Computed values

Calculations on hexagonal Pd$_{4}$GeHf (P-6m2) with SevenNet-l3i5 (machine-learned potential) yield a bulk modulus of 147 GPa. Calculations on tetragonal Mn$_{2}$AuIn (P4/mmm) (-2% equibiaxial strain in (110)) with PBE yield a strain normal to the (110) plane of 1.160 %. With PBE, we obtain for monoclinic Ge$_{5}$SnN$_{8}$ (Pm) a volume of 13.4 Å³/atom. With PBEsol, we obtain for tetragonal LuTiGe (P4/nmm) a volume of 19.3 Å³/atom. Calculations on orthorhombic Nb$_{2}$W$_{3}$ (Fmmm) with PBEsol yield a density of states within about 0.2 eV of the Fermi level of 0.501 states/eV per atom. With PET-OMAD-S (machine-learned potential), we obtain for orthorhombic WMoO$_{6}$ (Imma) (uniaxial strain ε = +3.6% along [001]) an energy relative to the unstrained cell of 4.698 meV/atom and a uniaxial stress, positive in tension of 2.522 GPa. Calculations on hexagonal NbReS$_{2}$Se$_{2}$ (P-6m2) (uniaxial strain ε = -2% along [1-100]) with SCAN yield a density of states within about 0.2 eV of the Fermi level of 0.633 states/eV per atom. Calculations on trigonal Ta$_{2}$Nb$_{4}$C$_{3}$N$_{3}$ (P3m1) with PBE yield a lattice constant a of 3.036 Å, a lattice constant c of 16.44 Å, a density of 10.27 g/cm³ and a mean distance to the nearest neighbour of 2.204 Å. With LDA, we obtain for tetragonal AgIn (P4/mmm) (+1.2% equibiaxial strain in (001)) a lattice constant a of 3.076 Å, a lattice constant c of 4.077 Å, a density of 9.584 g/cm³, a mean distance to the nearest neighbour of 2.981 Å, a shortest distance from In to its first shell of neighbours of 2.981 Å and a longest distance from In to its first shell of neighbours of 3.076 Å. As measured, unstrained BaTiO3 (Pm-3m) has a band gap of 3.41 eV (thermal gap from high-temperature equilibrium conductivity (above 600 C), conductivity minimum vs PO2). Calculations on cubic BaTiO$_{3}$ (Pm-3m) (+3% equibiaxial strain in (110)) with HSE06 yield a calculated band gap of 2.75 eV. Calculations on orthorhombic BaPbAsBr (Pmm2) with LDA yield a calculated band gap of 0.16 eV. With r2SCAN, we obtain for tetragonal Sr$_{3}$Zr$_{2}$SnO$_{9}$ (P4/mmm) a volume of 14.0 Å³/atom.